Task: estimate the r²SCAN+rVV10 with independent particles and r²SCAN+rVV10's gap result for chalcopyrite cadmium tin phosphide (geometry: r2SCAN-rVV10) (remark: at long wavelengths).
Answer: refractive index n 3.31 and optical birefringence 0.0243
Experiment gives it a refractive index of 3.1 (chalcopyrite, at 1600 nm).

Q: What does r²SCAN with independent particles and G0W0's gap, at 589 nm give for rocksalt cesium fluoride (Fm-3m) (at the r2SCAN geometry)?
A: The refractive index n is 1.47 and the optical birefringence is 0.000.
In the lab, it shows a refractive index of 1.48 (emission peak 390 nm).

Q: What does RPBE give for TbMnO3 (terbium manganite) (Pnma) (remark: of the electrons alone, at long wavelengths)?
A: The refractive index n is 2.66 and the optical birefringence is 0.163.

Q: What does RPBE give for BiMg2VO6 (Pnma) (remark: of the electrons alone, at long wavelengths)?
A: The refractive index n is 1.95 and the optical birefringence is 0.186.

Q: What does LDA give for zincblende zinc sulfide (F-43m) (remark: of the electrons alone, at long wavelengths)?
A: The refractive index n is 2.49 and the optical birefringence is 0.000.
As measured, ZnS (F-43m) has a refractive index of 2.37 (sphalerite, at 589 nm, mineral). As measured, ZnS (wurtzite, P63mc) has a size of the birefringence of 0.02.

Q: What does HSEsol give for NaBrO3 (sodium bromate) (P2_13) (remark: of the electrons alone, at long wavelengths)?
A: The refractive index n is 1.61 and the optical birefringence is 0.000.
Measurements on it find a refractive index of 1.616 (cubic, single crystal, at 589 nm).

Q: What does PBE+D3 give for livingstonite HgSb4S8 (remark: of the electrons alone, at long wavelengths)?
A: The refractive index n is 3.59 and the optical birefringence is 0.607.

Task: estimate the HSE06+D3 result for Ba3MgTa2O9 (barium magnesium tantalate) (P-3m1) (remark: of the electrons alone, at long wavelengths).
Answer: refractive index n 2.02 and optical birefringence 0.0198